Calculated properties

We ran DFT-PBEsol on monoclinic Au1 Nb2 [#12] and found that its cell volume per atom is 17 A^3/atom. We ran WC on SrCd2N2 [P-3m1] and found that its G$_H$ is 55.10 GPa, its isotropic Young's modulus in the Voigt–Reuss–Hill (VRH) scheme is 140.1 GPa, its elastic stiffness constant C$_{11}$ is 182.3 GPa, its elastic stiffness constant C$_{12}$ is 64.36 GPa, its elastic stiffness constant C$_{13}$ is 72.19 GPa and its elastic stiffness constant C$_{33}$ is 141.2 GPa. When Rb2NaP [P63/mmc] is calculated with DFT (LDA), the cell volume per atom is 31 A^3/atom. When Cu2ZrS3 [P21/m] is calculated with r²SCAN+D3(BJ) (remark: doubtful), the harmonic mean of the directional hole effective masses is 1.014 m_0. We ran mBEEF on trigonal ordered Zr$_{0.75}$Ti$_{0.25}$Sb [#164] and found that its near-Fermi-level density of states (DOS, window half-width ≈ 0.4 eV) is 0.568 states/eV per atom. When tetragonal Ge3 Mn1 Ru4 [#139] is calculated with MACE-MPA-0 (machine-learned potential), the G$_H$ is 109.5 GPa, the isotropic Young's modulus in the Voigt–Reuss–Hill (VRH) scheme is 286.7 GPa, the Voigt-Reuss-Hill Poisson ratio ν$_{VRH}$ is 0.310, the longitudinal sound velocity v$_l$ (polycrystalline) is 6.234 km/s, the S-wave velocity of the polycrystalline material is 3.274 km/s and the Debye temperature from elastic constants is 454.9 K. We ran DFT-r2SCAN on hexagonal Ag1 Ga1 Ni1 Sc1 [#186] and found that its formation energy from the elements is -0.4 eV per atom. We ran optB86b-vdW on C18H8N4O2 [C2/m] (at 1 GPa) (remark: doubtful) and found that its electron effective mass m* is 1.38 m_0. We ran optB88-vdW on Pb4Sn2STe5 [P3m1] (remark: doubtful: it includes the strain energy of another functional's geometry) and found that its formation energy from the elements is -0.4 eV per atom. We ran SevenNet-l3i5 (machine-learned potential) on orthorhombic Bi1 In2 Ir1 O8 [#65] and found that its cell volume per atom is 13 A^3/atom. We ran DFT-PBEsol on Ba2WInO6 [Fm-3m] and found that its Voigt-Reuss-Hill Poisson ratio ν$_{VRH}$ is 0.296, its longitudinal sound velocity v$_l$ (polycrystalline) is 5.721 km/s, its S-wave velocity of the polycrystalline material is 3.078 km/s and its Debye temperature from elastic constants is 424.9 K. When monoclinic C$_6$H$_2$F$_4$O$_2$ [#14] (1.5 GPa) is calculated with rVV10, the cell volume per atom is 10 A^3/atom. When tetragonal Co4 Ni3 Pd2 Pt1 [#99] is calculated with EAM (force field), the cell volume per atom is 12 A^3/atom. When rhombohedral ordered Cd$_{0.75}$Zn$_{0.25}$S [#166] is calculated with DFT-PBEsol, the cell volume per atom is 19 A^3/atom. When rhombohedral Ru5 W2 [#166] (+2.4% (0001) biaxial strain) is calculated with DFT-PBEsol, the cell volume per atom is 15 A^3/atom. We ran MN12-SX on NiCdF6 [R-3] and found that its calculated bandgap is 4.4 eV.